First-principles data

compound; space group; case; method; remark; result
zirconium(IV) silicate; I41/amd, tetragonal; yttrium at the zirconium position (YZr), charge 0, spin 1/2, about C1 symmetry, nucleus: O with 1 Si at 1.60 Å, 1 Zr at 2.16 Å and 1 Y at 2.37 Å, 2.46 Å from the atom with the most spin; PBEsol on HSE06 geometries; the defect's images may have set the spin's place; "isotropic part of the ¹⁷O hyperfine tensor -1.93 MHz; electron–nuclear dipolar coupling constant T for ¹⁷O (A∥ = A_iso + 2T) -12.9 MHz; ¹⁷O quadrupole coupling constant 3.28 MHz; atomic spin population (Voronoi partitioning) 0.080 electrons"
interface-adjacent H interstitial in the Al2O3/In0.5Ga0.5As(110) heterostructure; -; 0.3 Å into the amorphous Al2O3 from interface 2, the lower (110) face of In0.5Ga0.5As against Al2O3, bonded to 1 As at charge +1, bonded to 1 As at charge -1; hybrid DFT (HSE06); "one site in one model; one charge is only metastable; includes a wider rearrangement of the stack; this method missed its lab check"; "ε(0/-1) − E_VBM, In0.5Ga0.5As 0.95 eV; (0/-1) charge transition level below the CBM of In0.5Ga0.5As -0.43 eV; Fermi level above the amorphous Al2O3 VBM at which charge states 0 and -1 have equal formation energy 4.24 eV; thermodynamic transition level (0/-1), energy below the conduction band minimum of amorphous Al2O3 1.20 eV"
(111) face of bare rhodium; -; ordered monolayer of the alcohol C8H18O (R-OH → RO* + ½ H2, R = octyl), 4.6 molecules per nm², 2 per cell; rev-vdW-DF2; not checked against measurements; "grafting energy per molecule from the vapour onto the ungrafted surface (favourable when negative) -0.89 eV; area-normalized reaction energy with respect to the uncoated substrate and the vapor (negative values favorable) -4.1 eV/nm²; φ (uncoated substrate) 5.46 eV"
gaseous GeCl2(OMe); -; name: dichloro(methoxo)germanium; G0W0@ωB97X-D3(BJ)//ωB97X-D3(BJ); not checked against measurements; "ionization energy of occupied level 7, counted from the highest, degenerate levels grouped 12.3 eV; ionization energy of occupied level 8, counted from the highest, degenerate levels grouped 12.4 eV; ionization energy of occupied level 9, counted from the highest, degenerate levels grouped 12.6 eV; ionization energy of occupied level 10, counted from the highest, degenerate levels grouped 12.8 eV; ionization energy of occupied level 11, counted from the highest, degenerate levels grouped 13.1 eV; ionization energy of occupied level 12, counted from the highest, degenerate levels grouped 13.5 eV"
a-Si3N4 with 4.3 NH2 sites and 4.3 NH sites per nm² of surface; -; "Ru atom (in a molecule with no bond to the surface; bonded to 10 C) of intact adsorbed Ru(EtCp)2, coverage 0.86 per nm²"; HSE06 ΔSCF on r2SCAN+rVV10 geometries; "its lab check passed, but had no case like this; one small patch, and a learned potential made the glass; the surface is metastable, as it has a lower form; its calibration, in a metal, may not carry over; less sure for a transition metal in a compound"; BE(Ru 3d5/2) relative to E_vac of the surface prior to adsorption (single-line experimental calibration) 284.61 eV
Ni at the Σ17 [001] (530) STGB in Mo (bcc); -; substituting for Mo, 3.46 solute atoms per nm²; DFT (r2SCAN); -; "minimum Ni-Mo distance 2.37 Å; q_Bader(Ni solute) -0.68 e; segregation-induced normal expansion of the grain boundary, relative to the undecorated boundary -0.21 Å"
aluminium nitride; -; zinc at the aluminum position complexed with zirconium at the aluminum position (ZnAl–ZrAl), charge -1, spin 1/2, about Cs symmetry, nucleus: Al with 4 N at 1.84 to 1.90 Å, 3.26 Å from the atom with the most spin, mean of 2 alike; DD-PBE0 on HSE06 geometries; -; atomic spin population (Voronoi partitioning) 0.007 electrons
the transition state of the gas-phase protolysis TaHCp2(OH)2 + H2O → TaCp2(OH)3 + H2; -; singlet path; ωB97X-D3(BJ); -; "forming H-H bond distance 0.97 Å; Mayer bond order of the forming H-H bond 0.47"
elemental ruthenium; P63/mmc, hexagonal; substrate-free layer, 0.68 nm thick, parallel to the (11-20) plane, 5 atomic layers, with 5 N atoms/nm² adsorbed in an ordered layer on the top face, 300 K, current along [1-100]; RPBE on rescaled r2SCAN geometries; "not checked against measurements; functionals differ widely on its moments"; "conductance per unit width in the ballistic limit 5.92 G₀/nm; Sharvin conductance per unit cross section GSh/A 0.671 ×10¹⁵ S/m²; conductance per unit cross section relative to bulk in the ballistic limit 0.485; σ/σ_bulk (same constant τ) 0.162; ratio of majority-spin to total ballistic conductance 56 %; fraction of the adsorbate-free film's ballistic conductance along the same lattice direction 0.751"
amorphous Ga2O3; -; "O atom (bonded to 3 Ga; 2.60 Å from the defect) at interstitial H (charge -1; as H on metal; nearest metals Ga at 1.6 Å, Ga at 2.8 Å, Ga at 2.9 Å, Ga at 3.0 Å and Ga at 3.2 Å)"; DFT (r2SCAN); "such values missed their lab check; a learned potential made the glass; usually not the lowest form at this charge"; "¹⁷O quadrupolar coupling constant C_Q 5.58 MHz; quadrupole asymmetry parameter η 0.67"
pristine Cu2O(111); -; "surface Cu atom (bonded to O, and to O of the adsorbate; 0.6 Å below the adsorbate-free surface's top heavy atom) beside intact adsorbed acetylacetone (enol), coverage 0.81 per nm²"; HSE06 ΔSCF on r2SCAN+rVV10 geometries; "its lab check passed, but had no case like this; another termination may be more stable; the surface is metastable, as it has a lower form; includes a rearrangement of the slab; less sure for a transition metal in a compound"; Cu 2p3/2 binding energy shift relative to the substrate peak 0.28 eV
Si0.5Ge0.5(100)-(2×1), with one H on each dimer atom; -; "etch step (*Si)GeH3 → *SiH + GeH2(g) (GeH2 leaving; once the site has reacted with 2 H2), at the Ge that starts bonded to H at 1.53, H at 1.53, H at 1.54 and Si at 2.40 Å, whose 1.53 Å bond breaks, whose 2.40 Å bond breaks, 1.22 nm² cell"; HSE06-D3(BJ)//r2SCAN+rVV10; "r2SCAN+rVV10 missed its lab check on desorption; may include the relief of strain in an etched pit; one random arrangement of the alloy"; ΔE_rxn (to separated products) 2.09 eV
Ga_Zn-doped Zn2SnO4 (P4122) at 12.5% site fraction, 3.1×10²¹ Ga/cm³; -; periodic array of neutral dopants, site beside 6 O, at the undoped r2SCAN lattice, site symmetry 2, no spin-orbit coupling; TASK on r2SCAN geometries; "not checked against measurements; another form is close in energy, and other methods may prefer it"; Fermi level relative to the conduction band minimum of the undoped host at the same electron concentration with a jellium background 1.843 eV
P substituting for Al at the coincidence interface of Al-terminated θ-CuAl2(001) with Ti(0001); -; one solute atom per 1.08 nm², matched at 3:15 surface cells, rotated by 15°, Ti strained by 0.1% and -3.6%; DFT (r2SCAN); "this method missed its lab check; an idealized interface, with no sites tried inside the Ti; the partner has distorted; may depend strongly on the coverage; the host has moments that may be an artifact; the interface was relaxed in a higher electronic state; the conductor would break within itself first; the fracture surfaces are metastable"; "free-surface minus interface segregation energy per solute atom (Rice-Wang, negative = embrittling), with the solute on the CuAl2 fracture surface 0.79 eV; ΔW_sep (solute on the CuAl2 fracture surface) 0.12 J/m2"
indium gallium zinc oxide; P2/m, monoclinic; aluminum at the gallium position complexed with interstitial fluorine (Al_Ga–F_i), with its cations ordered, net spin 2 μB at charge +1 and 1 μB at charge 0; HSE06 + one-dimensional multiphonon theory; "the same atoms are lower as another defect; the carrier changes its orbital on the way; from an extrapolated curve; such values missed their lab check badly, and real capture can be far faster"; "σp(T = 300 K) for direct multiphonon capture of a hole at a defect of charge 0 1.1e-17 cm²; σp(T = 150 K) for direct multiphonon capture of a hole at a defect of charge 0 1.2e-18 cm²; σp(T = 450 K) for direct multiphonon capture of a hole at a defect of charge 0 2.9e-17 cm²; direct multiphonon hole capture coefficient at room temperature for the defect in charge state 0 9.1e-11 cm³/s; Ea(σp) near 300 K, q = 0 before capture 0.07 eV"
diamond-cubic Ge; Fd-3m; Rh on Ge's site, in its lowest form at each charge; DFT (r2SCAN); -; one third of the trace of the isotropic elastic dipole tensor, Tr(P)/3, in the +1 charge state with the Fermi energy at the valence-band edge (positive if the defect expands the lattice) -1.5 eV
gallium monoarsenide; F-43m, cubic; Ni_i at the 90° Ga-core Shockley partial, Burgers vector 1/6⟨112⟩, line along ⟨110⟩, glide plane (111), core structure: glide set, with the double-period reconstruction, one defect per 16.0 Å of line; HSE06 on r2SCAN geometries; the same calculation in r2SCAN missed its lab check in Si; segregation energy to the dislocation for charge state 0, sign chosen so that positive means attraction 0.56 eV
O-deficient site (V_O) with added F close to the a-HfO2/a-In2O3 interface; -; 0.6 Å into the amorphous In2O3 from interface 1; DFT (r2SCAN); "one site in one model; a lower state of another sort isn't counted; a lower structure may be missing; not checked against measurements"; fluorine binding energy with respect to interstitial F 5.8 Å into amorphous In2O3 (positive = bound), Fermi level at the valence-band maximum of amorphous In2O3 1.40 eV
4H-SiC; P63mc; Be on Si's site next to interstitial F, 4H polytype, charge -1, C1 symmetry, local vibrational mode: the 4th highest of 5, mostly of atoms other than the defect's F and Be, in a phonon gap; DFT (r2SCAN); its lab check passed, but had no case like this; isotopic shift Δω in the harmonic approximation (¹³C relative to ¹²C at a site 1.84 Å from the Be of the defect) -11.4 cm-1
CuAu-type In0.5Ga0.5As; -; iridium at the gallium position (IrGa), In and Ga in alternate (001) planes (the real alloy is mostly random), charge +2, atom: Ga with 4 As at 2.46 to 2.56 Å, 4.2 Å from the defect; HSE06 ΔSCF on r2SCAN geometries; "such values missed their lab check, which had only other elements; one k-point can split like atoms by about 0.3 eV"; ΔEB(Ga 2p) relative to the perfect crystal 0.35 eV
In2O3 in the amorphous state; -; In atom (bonded to 5 O at 2.06 to 2.30 Å), defect-free, quenched sample 5; LAK on r2SCAN geometries; "such values missed their lab check, which had only other elements; a learned potential made the glass"; ¹¹⁵In C_Q 201 MHz
gaseous MnO2; -; name: manganese dioxide; binary-encounter-Bethe (BEB) theory on G0W0 levels//ωB97X-D3(BJ); not checked against measurements; "electron-impact ionisation rate coefficient for Maxwellian electrons at kT = 2 eV 1e-16 m³/s; electron-impact ionisation rate coefficient for Maxwellian electrons at kT = 3 eV 9.7e-16 m³/s; electron-impact ionisation rate coefficient for Maxwellian electrons at kT = 5 eV 7.1e-15 m³/s; electron-impact ionisation rate coefficient for Maxwellian electrons at kT = 10 eV 4e-14 m³/s"
aqueous [Ti(SO4)(H2O)5]⁺; -; "octahedral, doublet, ligand bound by 1 sulfuryl O; ligand, in any protonation state: sulfate"; ωB97M-V/SMD//B3LYP-D4 with 12 explicit outer waters; -; sum of IAO charges on the outer-shell water molecules 0.55 e
molybdenum monophosphide; P-6m2, hexagonal; gallium diffusion via vacancies, on P's site, paired with a vacancy of P; DFT (r2SCAN); -; "Bader atomic charge of gallium in the transition-state configuration -0.15 e; magnetic moment of Ga at the transition state 0 μB; defect relaxation volume in the saddle-point configuration -0.2 Å³; shortest Ga–Mo separation in the transition-state geometry 2.53 Å; shortest Ga–P separation in the transition-state geometry 3.09 Å"